Computed values

HSE06 hybrid DFT run on SrCuNiP2 (strontium copper nickel phosphide) [I-4m2, no. 119] finished: calculated bandgap = 0.00 eV
HSE06 hybrid DFT run on SiGeC2 [Pmn21] finished: calculated bandgap = 2.83 eV
HSE06 hybrid DFT run on Ni2Se3 (nickel selenide) [R-3c, no. 167], (0001) slab, 7.8 Å thick film finished: calculated bandgap = 0.00 eV
DFT-LDA run on Zr8Cu [I4/mmm] finished: calculated bandgap = 0.00 eV
HISS+SOC run on IrPt intermetallic [P4/nmm, no. 129] finished: calculated bandgap = 0.00 eV
HSE06 hybrid DFT run on Fr2ScAgCl6 (francium scandium silver chloride) [Fm-3m, no. 225] finished: calculated bandgap = 4.96 eV
HSE06 hybrid DFT run on inverse Heusler GaNiFe2(110), 4.0 Å thick film finished: calculated bandgap = 0.00 eV
GGA-PBEsol run on MgCd2Hg2Te5 (magnesium cadmium mercury telluride) [Imm2, no. 44], (100) slab, 9.2 Å thick film finished: calculated bandgap = 1.14 eV
HSE06 hybrid DFT run on Y3Cu2 intermetallic [Cmmm, no. 65], (100) slab, 6.6 Å thick film finished: calculated bandgap = 0.00 eV
HSE06+D3(BJ) run on Mo4Se6TeS [P1] finished: calculated bandgap = 0.00 eV
HSEsol run on MgAgBi intermetallic [F-43m, no. 216], (110) slab, 7.0 Å thick film finished: calculated bandgap = 0.00 eV
r2SCAN+rVV10 run on RhCo intermetallic [I4_1/amd, no. 141] finished: calculated bandgap = 0.00 eV
GGA-PBEsol run on UGeTe(100) [I4/mmm, no. 139], 6.1 Å thick film finished: calculated bandgap = 0.00 eV
rev-vdW-DF2 run on Ga2Al3InTe3Se3 [Cm, no. 8] finished: calculated bandgap = 1.10 eV
DFT-LDA run on PdPtTe2Se2 [P2_1/c, no. 14] finished: calculated bandgap = 0.00 eV
r2SCAN+rVV10 run on MoZrS2Te2 [Cm, no. 8] finished: calculated bandgap = 0.00 eV
r2SCAN meta-GGA run on Zn2In2O5 (zinc indium oxide) [R3m, no. 160], (11-20) slab, 6.9 Å thick film finished: calculated bandgap = 1.27 eV; vs experimental value: Zn2In2O5 (phase not stated): band gap = 2.9 eV (3.6e+20 carriers per cm³)
HISS+SOC run on Pb4MgS2Se3 [R3m, no. 160] finished: calculated bandgap = 0.41 eV
GGA-PBEsol run on HfTiNb2Ge2 [I4mm], (100) surface, 3.8 Å film finished: calculated bandgap = 0.00 eV
HISS run on Y6AsSb5(010) [C2/m, no. 12], 19.3 Å thick film finished: calculated bandgap = 0.00 eV
GGA-PBEsol run on TiIn3 intermetallic [I4/mmm, no. 139], (100) slab, 4.2 Å thick film finished: calculated bandgap = 0.00 eV
r2SCAN meta-GGA run on Sr4AsPClBr [P2/m, no. 10] finished: calculated bandgap = 1.66 eV
HSE06 hybrid DFT run on Sc2In2GaN5 (scandium indium gallium nitride) [Immm, no. 71], (010) slab, 4.6 Å thick film finished: calculated bandgap = 1.83 eV
r2SCAN+rVV10 run on ZrCoSi (zirconium cobalt silicide) [P4/nmm, no. 129], (100) slab, 5.6 Å thick film finished: calculated bandgap = 0.00 eV